Simulation summary

scalar-relativistic r²SCAN gives the Rh + Au system (two neutral atoms in free space) (lowest-lying state found, classical elastic scattering, repulsive part of the interaction, vs. relative kinetic energy) (remark: not checked against measurements) a MTCS at 100 eV of 5.30 Å², a MTCS at 300 eV of 3.49 Å², a MTCS at 1000 eV of 2.06 Å² and a MTCS at 3000 eV of 1.17 Å².
scalar-relativistic LDA gives the Sc + Ta system (two neutral atoms in free space) (lowest-lying state found, classical elastic scattering, repulsive part of the interaction, vs. relative kinetic energy) (remark: not checked against measurements) a MTCS at 100 eV of 4.03 Å², a MTCS at 300 eV of 2.58 Å², a MTCS at 1000 eV of 1.45 Å² and a MTCS at 3000 eV of 0.768 Å².
scalar-relativistic Hartree-Fock gives the Te + Cs system (two neutral atoms in free space) (lowest-lying state found, classical elastic scattering, repulsive part of the interaction, vs. relative kinetic energy) (remark: not checked against measurements) a MTCS at 100 eV of 6.63 Å², a MTCS at 300 eV of 4.04 Å², a MTCS at 1000 eV of 2.21 Å² and a MTCS at 3000 eV of 1.16 Å².
scalar-relativistic r²SCAN predicts that an isolated pair of neutral Br and Mo atoms (lowest electronic state found, classical scattering by the repulsive part of the potential, by centre-of-mass energy) (remark: not checked against measurements) has a MTCS at 100 eV of 4.74 Å², a MTCS at 300 eV of 2.96 Å², a MTCS at 1000 eV of 1.57 Å² and a MTCS at 3000 eV of 0.829 Å².
scalar-relativistic MP2 gives the Ir + Pb system (two neutral atoms in free space) (lowest-lying state found, classical elastic scattering, repulsive part of the interaction, vs. relative kinetic energy) (remark: not checked against measurements) a MTCS at 100 eV of 6.03 Å² and a MTCS at 300 eV of 4.04 Å².
scalar-relativistic LDA predicts that an isolated pair of neutral Pt and Au atoms (lowest electronic state found, classical scattering by the repulsive part of the potential, by centre-of-mass energy) (remark: not checked against measurements) has a MTCS at 100 eV of 5.70 Å², a MTCS at 300 eV of 3.84 Å², a MTCS at 1000 eV of 2.30 Å² and a MTCS at 3000 eV of 1.35 Å².
scalar-relativistic Hartree-Fock predicts that the Cr + Au system (two neutral atoms in free space) (lowest-lying state found, classical elastic scattering, repulsive part of the interaction, vs. relative kinetic energy) (remark: not checked against measurements) has a MTCS at 100 eV of 4.52 Å², a MTCS at 300 eV of 2.81 Å², a MTCS at 1000 eV of 1.59 Å² and a MTCS at 3000 eV of 0.870 Å².
scalar-relativistic MP2 gives the N + Co system (two neutral atoms in free space) (lowest-lying state found, classical elastic scattering, repulsive part of the interaction, vs. relative kinetic energy) (remark: not checked against measurements; less sure, as one determinant describes the pair poorly; far from CCSD(T), as second order isn't enough) a MTCS at 1000 eV of 0.550 Å² and a MTCS at 3000 eV of 0.231 Å².
scalar-relativistic MP2 predicts that the Cl + Cr system (two neutral atoms in free space) (lowest-lying state found, classical elastic scattering, repulsive part of the interaction, vs. relative kinetic energy) (remark: not checked against measurements) has a MTCS at 100 eV of 3.11 Å², a MTCS at 300 eV of 1.85 Å², a MTCS at 1000 eV of 0.921 Å² and a MTCS at 3000 eV of 0.421 Å².
scalar-relativistic r²SCAN gives an isolated pair of neutral Mg and Ga atoms (lowest electronic state found, classical scattering by the repulsive part of the potential, by centre-of-mass energy) (remark: not checked against measurements) a MTCS at 100 eV of 2.93 Å², a MTCS at 300 eV of 1.74 Å², a MTCS at 1000 eV of 0.842 Å² and a MTCS at 3000 eV of 0.386 Å².
scalar-relativistic Hartree-Fock gives an isolated pair of neutral In and I atoms (lowest electronic state found, classical scattering by the repulsive part of the potential, by centre-of-mass energy) (remark: not checked against measurements) a MTCS at 100 eV of 5.75 Å², a MTCS at 300 eV of 3.71 Å², a MTCS at 1000 eV of 2.11 Å² and a MTCS at 3000 eV of 1.13 Å².
scalar-relativistic r²SCAN gives the N + Ar system (two neutral atoms in free space) (lowest-lying state found, classical elastic scattering, repulsive part of the interaction, vs. relative kinetic energy) (remark: not checked against measurements) a MTCS at 100 eV of 2.06 Å², a MTCS at 300 eV of 1.17 Å², a MTCS at 1000 eV of 0.483 Å² and a MTCS at 3000 eV of 0.189 Å².
scalar-relativistic CCSD(T) predicts that an isolated pair of neutral Ni and Hf atoms (lowest electronic state found, classical scattering by the repulsive part of the potential, by centre-of-mass energy) (remark: not checked against measurements; less sure, as one determinant describes the pair poorly) has a MTCS at 100 eV of 3.91 Å² and a MTCS at 300 eV of 2.60 Å².
scalar-relativistic Hartree-Fock gives the Ne + Zr system (two neutral atoms in free space) (lowest-lying state found, classical elastic scattering, repulsive part of the interaction, vs. relative kinetic energy) (remark: not checked against measurements) a MTCS at 100 eV of 3.12 Å², a MTCS at 300 eV of 1.78 Å², a MTCS at 1000 eV of 0.899 Å² and a MTCS at 3000 eV of 0.408 Å².
scalar-relativistic PBE0 predicts that an isolated system of two neutral cadmium atoms (lowest-lying state found, classical elastic scattering, repulsive part of the interaction, vs. relative kinetic energy) (remark: not checked against measurements) has a MTCS at 100 eV of 5.46 Å², a MTCS at 300 eV of 3.50 Å², a MTCS at 1000 eV of 1.94 Å² and a MTCS at 3000 eV of 1.06 Å².
scalar-relativistic CCSD(T) gives the Ti + Se system (two neutral atoms in free space) (lowest-lying state found, classical elastic scattering, repulsive part of the interaction, vs. relative kinetic energy) (remark: not checked against measurements; less sure, as one determinant describes the pair poorly) a MTCS at 100 eV of 3.92 Å², a MTCS at 300 eV of 2.37 Å², a MTCS at 1000 eV of 1.18 Å² and a MTCS at 3000 eV of 0.586 Å².
scalar-relativistic r²SCAN gives the As + Pb system (two neutral atoms in free space) (lowest-lying state found, classical elastic scattering, repulsive part of the interaction, vs. relative kinetic energy) (remark: not checked against measurements) a MTCS at 100 eV of 5.02 Å², a MTCS at 300 eV of 3.27 Å², a MTCS at 1000 eV of 1.88 Å² and a MTCS at 3000 eV of 1.03 Å².
scalar-relativistic Hartree-Fock predicts that the Br + Re system (two neutral atoms in free space) (lowest-lying state found, classical elastic scattering, repulsive part of the interaction, vs. relative kinetic energy) (remark: not checked against measurements) has a MTCS at 100 eV of 5.05 Å², a MTCS at 300 eV of 3.20 Å², a MTCS at 1000 eV of 1.78 Å² and a MTCS at 3000 eV of 0.990 Å².
scalar-relativistic CCSD(T) gives the Y + Os system (two neutral atoms in free space) (lowest-lying state found, classical elastic scattering, repulsive part of the interaction, vs. relative kinetic energy) (remark: not checked against measurements) a MTCS at 100 eV of 4.80 Å², a MTCS at 300 eV of 3.25 Å² and a MTCS at 1000 eV of 1.91 Å².
scalar-relativistic MP2 gives the Br + Tl system (two neutral atoms in free space) (lowest-lying state found, classical elastic scattering, repulsive part of the interaction, vs. relative kinetic energy) (remark: not checked against measurements) a MTCS at 100 eV of 5.22 Å², a MTCS at 300 eV of 3.37 Å², a MTCS at 1000 eV of 1.93 Å² and a MTCS at 3000 eV of 1.05 Å².
scalar-relativistic r²SCAN predicts that an isolated pair of neutral H and Mg atoms (lowest electronic state found, classical scattering by the repulsive part of the potential, by centre-of-mass energy) (remark: not checked against measurements) has a MTCS at 100 eV of 0.562 Å², a MTCS at 300 eV of 0.204 Å² and a MTCS at 1000 eV of 0.0578 Å².
scalar-relativistic CCSD(T) gives the Ru + Xe system (two neutral atoms in free space) (lowest-lying state found, classical elastic scattering, repulsive part of the interaction, vs. relative kinetic energy) (remark: not checked against measurements; less sure, as one determinant describes the pair poorly) a MTCS at 1000 eV of 1.98 Å² and a MTCS at 3000 eV of 1.08 Å².
scalar-relativistic Hartree-Fock gives the Se + Pt system (two neutral atoms in free space) (lowest-lying state found, classical elastic scattering, repulsive part of the interaction, vs. relative kinetic energy) (remark: not checked against measurements) a MTCS at 100 eV of 4.81 Å², a MTCS at 300 eV of 3.19 Å², a MTCS at 1000 eV of 1.81 Å² and a MTCS at 3000 eV of 1.00 Å².
scalar-relativistic MP2 predicts that the Cr + Ga system (two neutral atoms in free space) (lowest-lying state found, classical elastic scattering, repulsive part of the interaction, vs. relative kinetic energy) (remark: not checked against measurements; less sure, as one determinant describes the pair poorly) has a MTCS at 100 eV of 3.55 Å², a MTCS at 300 eV of 2.16 Å², a MTCS at 1000 eV of 1.10 Å² and a MTCS at 3000 eV of 0.572 Å².
scalar-relativistic LDA predicts that an isolated pair of neutral O and Ne atoms (lowest electronic state found, classical scattering by the repulsive part of the potential, by centre-of-mass energy) (remark: not checked against measurements) has a MTCS at 100 eV of 1.46 Å², a MTCS at 300 eV of 0.809 Å², a MTCS at 1000 eV of 0.352 Å² and a MTCS at 3000 eV of 0.127 Å².
scalar-relativistic CCSD(T) predicts that the Ti + Ge system (two neutral atoms in free space) (lowest-lying state found, classical elastic scattering, repulsive part of the interaction, vs. relative kinetic energy) (remark: not checked against measurements; less sure, as one determinant describes the pair poorly) has a MTCS at 100 eV of 3.73 Å², a MTCS at 300 eV of 2.23 Å², a MTCS at 1000 eV of 1.12 Å² and a MTCS at 3000 eV of 0.566 Å².
scalar-relativistic MP2 gives the H + Hg system (two neutral atoms in free space) (lowest-lying state found, classical elastic scattering, repulsive part of the interaction, vs. relative kinetic energy) (remark: not checked against measurements) a MTCS at 100 eV of 1.22 Å², a MTCS at 300 eV of 0.612 Å², a MTCS at 1000 eV of 0.239 Å² and a MTCS at 3000 eV of 0.0877 Å².
scalar-relativistic LDA gives the Rb + Lu system (two neutral atoms in free space) (lowest-lying state found, classical elastic scattering, repulsive part of the interaction, vs. relative kinetic energy) (remark: not checked against measurements) a MTCS at 100 eV of 5.06 Å², a MTCS at 300 eV of 3.17 Å², a MTCS at 1000 eV of 1.77 Å² and a MTCS at 3000 eV of 0.987 Å².
scalar-relativistic MP2 gives the Ni + Cs system (two neutral atoms in free space) (lowest-lying state found, classical elastic scattering, repulsive part of the interaction, vs. relative kinetic energy) (remark: not checked against measurements; less sure, as one determinant describes the pair poorly; far from CCSD(T), as second order isn't enough) a MTCS at 100 eV of 4.28 Å², a MTCS at 300 eV of 2.78 Å², a MTCS at 1000 eV of 1.57 Å² and a MTCS at 3000 eV of 0.830 Å².
scalar-relativistic Hartree-Fock gives the Zn + Sn system (two neutral atoms in free space) (lowest-lying state found, classical elastic scattering, repulsive part of the interaction, vs. relative kinetic energy) (remark: not checked against measurements) a MTCS at 100 eV of 4.47 Å², a MTCS at 300 eV of 2.88 Å², a MTCS at 1000 eV of 1.56 Å² and a MTCS at 3000 eV of 0.824 Å².
scalar-relativistic CCSD(T) gives the K + Hg system (two neutral atoms in free space) (lowest-lying state found, classical elastic scattering, repulsive part of the interaction, vs. relative kinetic energy) (remark: not checked against measurements; less sure, as one determinant describes the pair poorly) a MTCS at 3000 eV of 0.805 Å².
scalar-relativistic PBE0 predicts that an isolated pair of neutral Mo and Sn atoms (lowest electronic state found, classical scattering by the repulsive part of the potential, by centre-of-mass energy) (remark: not checked against measurements) has a MTCS at 100 eV of 5.36 Å², a MTCS at 300 eV of 3.35 Å², a MTCS at 1000 eV of 1.87 Å² and a MTCS at 3000 eV of 1.02 Å².